{"formula": "orthorhombic Al5GaCo6", "sg": "Cmmm", "case": "+0.5% (001) biaxial strain", "xc": "optPBE-vdW", "density of states N(E) averaged over approximately EF ± 0.4 eV [states/eV per atom]": 0.524}
{"formula": "rhombohedral Sc2Ge3S3Te3", "sg": "R3m", "xc": "r²SCAN+SOC", "density of states N(E) averaged over approximately EF ± 0.4 eV [states/eV per atom]": 0.245}
{"formula": "orthorhombic BiAu4Hf4Sb3", "sg": "Fmm2", "xc": "r²SCAN+rVV10", "density of states N(E) averaged over approximately EF ± 0.4 eV [states/eV per atom]": 0.447}
{"formula": "orthorhombic HgCu2GeS4", "sg": "Ama2", "xc": "r²SCAN", "density of states N(E) averaged over approximately EF ± 0.4 eV [states/eV per atom]": 0.333, "relative energy vs. I-42m ordering [meV atom⁻¹]": 102.3}
{"formula": "trigonal Hf2NbCr3N6", "sg": "P3m1", "case": "under 7.5 GPa pressure", "xc": "GGA-PBEsol", "density of states N(E) averaged over approximately EF ± 0.4 eV [states/eV per atom]": 0.421, "spin polarization P close to the Fermi level [%]": 17.86, "max. atomic spin moment ms [μ_B]": 2.302}
{"formula": "hexagonal NbW3Se8", "sg": "P-6m2", "xc": "LDA", "density of states N(E) averaged over approximately EF ± 0.4 eV [states/eV per atom]": 0.235}
{"formula": "monoclinic Cd5SnSe3TeS2", "sg": "Cm", "xc": "WC", "density of states N(E) averaged over approximately EF ± 0.4 eV [states/eV per atom]": 0.099}
{"formula": "orthorhombic Ir2PtCo2Mn3", "sg": "Fmm2", "case": "in the unit cell of Mn3Co2PtNi2", "xc": "GGA-PBEsol", "density of states N(E) averaged over approximately EF ± 0.4 eV [states/eV per atom]": 1.080, "max. atomic spin moment ms [μ_B]": 2.023}
{"formula": "orthorhombic Cu12Al3Ti", "sg": "Fmm2", "case": "uniaxially strained by -1% along [100]", "xc": "r²SCAN", "density of states N(E) averaged over approximately EF ± 0.4 eV [states/eV per atom]": 0.290, "strain energy [meV atom⁻¹]": 0.985, "σ (uniaxial, tension positive) [GPa]": -2.445}
{"formula": "rhombohedral Cr9W4", "sg": "R-3m", "case": "-2.4% (0001) biaxial strain", "xc": "r²SCAN+rVV10", "density of states N(E) averaged over approximately EF ± 0.4 eV [states/eV per atom]": 0.998, "strain energy [meV atom⁻¹]": 26.58, "direction-averaged in-plane stress σip (positive for tension) [GPa]": -14.28}
{"formula": "tetragonal Au2AgCuBa4O8", "sg": "I4/mmm", "case": "under 2.5 GPa pressure", "xc": "r²SCAN", "remark": "doubtful: the average over energy may be far from the value at the Fermi level itself, and can even change the other way", "density of states N(E) averaged over approximately EF ± 0.4 eV [states/eV per atom]": 0.575}
{"formula": "NbNi2Al8", "sg": "Immm", "case": "+4.5% biaxial strain in the (100) plane", "xc": "GGA-PBEsol", "remark": "doubtful: the average over energy may be far from the value at the Fermi level itself, and can even change the other way", "density of states N(E) averaged over approximately EF ± 0.4 eV [states/eV per atom]": 0.327}